wurtzite gallium nitride, S_{N}-Ca_{Ga} pair, charge 0, C3v symmetry, local vibrational mode: the 2nd highest of 2, mainly a stretch of Ga-S, degenerate, in a phonon gap by r²SCAN => fractional contribution of the defect's sulfur atom to the kinetic energy of the mode 0.72, fractional contribution to the mode kinetic energy from a Ga neighbour 2.23 Å away from the S of the defect 0.17, fractional contribution to the mode kinetic energy from a Ca neighbour 2.52 Å away from the S of the defect 0.05, fractional contribution to the mode kinetic energy from a Ga neighbour 2.22 Å away from the S of the defect 0.02, angle of the mode eigenvector to the crystallographic c axis at the defect's sulfur atom 68 °
Si3H8* → SiH3SiH2SiH2* + H* elementary reaction on Si-terminated MnP-type RhSi ((011) facet, axes b < a < c) with an Cl precoverage of 8.8 per nm², 1.58 nm² surface supercell by harmonic transition-state theory on r2SCAN+rVV10//rev-vdW-DF2 (remark: the same calculation in rev-vdW-DF2 missed its lab check on clean surfaces' barriers; the barrier may be too low, as DFT didn't follow the whole path) => log10 k_fwd (s⁻¹) at 200 °C 12.7, log10 k_fwd (s⁻¹) at 300 °C 12.7, log10 k_fwd (s⁻¹) at 400 °C 12.8, log₁₀(k_−1/s⁻¹), reverse step, per site with θ = 1 for each reacting adsorbate, T = 300 °C -1.3, decadic logarithm of the reactive sticking coefficient at 300 °C in the absence of blocking by the layer 0.0
gaseous P(NHMe)3, name: tris(methylamino)phosphine by binary-encounter-Bethe (BEB) theory on G0W0 levels//ωB97X-D3(BJ) (remark: not checked against measurements) => total electron-impact ionization cross section Q_ion(10 eV) 0.591 Å², total electron-impact ionization cross section Q_ion(12 eV) 1.66 Å², total electron-impact ionization cross section Q_ion(15 eV) 3.67 Å², total electron-impact ionization cross section Q_ion(20 eV) 8.20 Å², total electron-impact ionization cross section Q_ion(30 eV) 14.7 Å², total electron-impact ionization cross section Q_ion(50 eV) 20.1 Å²
bare Cu(100), Si atom (bonded to 4 H, and to 2 Cu of the surface) of intact adsorbed SiH4, coverage 0.99 per nm² by PBEsol ΔSCF on r2SCAN+rVV10 geometries (remark: its lab check passed, but had no case like this; at best metastable, as a reacted form is lower) => EB(Si 2p3/2) (EF = 0, calibrated to one experimental line) 100.12 eV
bare monoclinic HfO2(-111), surface Hf atom (bonded to 7 O, and to S of the adsorbate; 1.5 Å below the adsorbate-free surface's top heavy atom) beside reacted MeSH (split into CH3S (on Hf) and H (on O)), coverage 0.76 per nm² by r2SCAN on r2SCAN+rVV10 geometries (remark: other products may be lower) => Q_Bader of Hf (ground state) 2.64 e, net Bader charge of the core-ionized hafnium atom, core-hole charge included 2.75 e
gas-phase dissociative ionization e⁻ + Ge(hmds)(OH) → Ge(hmds) + OH⁺ + 2 e⁻, hmds: bis(trimethylsilyl)amido by r2SCAN-D4//ωB97X-D3(BJ) (remark: not checked against measurements) => minimum energy thermochemically required for the reaction at 0 K 17.27 eV
diamond (carbon), N_{C}-Be_{C} pair, q = +1, S = 1, approx. C3v by DD-PBE0 on HSE06 geometries (remark: such values missed their lab check; not corrected for spin contamination) => electron spin dipole-dipole part of the fine-structure parameter D 1984 MHz, absolute value of the rhombic ZFS parameter E (spin-spin part) 0.00 MHz
gaseous RuF(CO)3, name: tricarbonylfluororuthenium by binary-encounter-Bethe (BEB) theory on G0W0 levels//ωB97X-D3(BJ) (remark: not checked against measurements) => Maxwell-averaged electron ionisation rate coefficient ⟨σv⟩ at Te = 2 eV 3.4e-16 m³/s, Maxwell-averaged electron ionisation rate coefficient ⟨σv⟩ at Te = 3 eV 2.6e-15 m³/s, Maxwell-averaged electron ionisation rate coefficient ⟨σv⟩ at Te = 5 eV 1.7e-14 m³/s, Maxwell-averaged electron ionisation rate coefficient ⟨σv⟩ at Te = 10 eV 9.4e-14 m³/s
the reaction Ir(CH2CHCH2)* + H* → Ir* + CH3CHCH2* on Ir(100) by r2SCAN+rVV10//rev-vdW-DF2 (remark: this method puts whole depositions too far uphill) => reaction energy relative to isolated adsorbed species, without coadsorbate interactions 0.69 eV
OH-passivated Si(111) with one OH per outermost Si atom, etch step (*Si)3Si(OH) + HF(g) + HF(g) → (*Si)2SiF(OH) + *SiH + HF(g) (HF breaking the Si-Si back bond, with a second HF as the proton's relay), 1.15 nm² supercell by transition-state theory on HSE06-D3(BJ)//r2SCAN+rVV10 (remark: r2SCAN+rVV10 missed its lab check on barriers) => base-10 logarithm of the first-order rate constant in s⁻¹ for reaction of the adsorbed reactant at 25 °C -22.5, base-10 logarithm of the first-order rate constant in s⁻¹ for reaction of the adsorbed reactant at 250 °C -6.7, base-10 logarithm of the first-order rate constant in s⁻¹ for reaction of the adsorbed reactant at 600 °C 1.8
Ge (Fd-3m) with Se on 3.12% of the Ge sites (1.4×10²¹ cm⁻³), periodic array of neutral dopants, at the undoped r2SCAN lattice, no spin-orbit coupling, conduction band edge taken at L by r²SCAN (remark: not checked against measurements; its carriers are neither clearly free nor bound; the conduction band edge is ill-defined) => energy of the lowest split conduction-band-edge level in the doped crystal relative to the undoped edge -0.750 eV, spectral weight of the lowest sublevel of the split CBM 21 %, E(2nd-lowest split CBM level, doped) − E_CBM(undoped) -0.054 eV, spectral weight of the second-lowest level of the split conduction band edge 74 %
product complex of the gas-phase ligand exchange NiH(tmeda)Cl + SiH4 → NiH2(tmeda) + SiH3Cl, triplet; tmeda: tetramethylethylenediamine by PBE0-D3(BJ)//ωB97X-D3(BJ) (ωB97X-V for some structures) (remark: not checked against measurements; a ground state's spin is unsure) => relative enthalpy at 298 K (vs. separated reactants) 46.6 kJ mol⁻¹
Si vacancy near the SiO2/4H-SiC(11-20) interface, site coordinated to 4 C in the 4H-SiC layer, at a distance of 6.8 Å from interface 1 by HSE (remark: one site in one model) => total spin moment in charge state -2 2 Bohr magnetons, shortest C-C distance across the vacancy in charge state -2 3.28 angstrom, Hirshfeld spin population of the most spin-polarized atom, C, charge state -2 0.54 Bohr magnetons
an extra N atom in amorphous Ir45Ta55, in one cell, at the highest saddle of the easiest endless path, with nearby atoms Ta 1.93, Ir 1.97, Ta 2.16, Ta 2.22 Å away by r²SCAN (remark: a learned potential made the glass) => atoms-in-molecules (AIM) net charge on the N atom -1.49 e, approximate partial volume of N 7.0 Å3, Δr_max over all host atoms (found for Ir) 0.65 angstrom
As vacancy near the interface of Al2O3 on As-terminated GaAs(001), 9.4 Å into the GaAs from interface 1, the upper As-terminated (001) face of GaAs against Al2O3, at a site bonded to 4 Ga by HSE (remark: one site in one model) => total spin moment in charge state -1 0.00 Bohr magnetons, shortest Ga-Ga distance across the vacancy in charge state -1 2.77 angstrom
reaction Ti(CH3CH(CH3)O)2* → Ti(CH3CH(CH2)O)(CH3CH(CH3)O)* + H* on Si/Ti-terminated Ti5Si3(0001) by rev-vdW-DF2 (remark: this method puts whole depositions too far uphill; the program warned about an electronic state) => reaction energy relative to isolated adsorbed species, without coadsorbate interactions -1.59 eV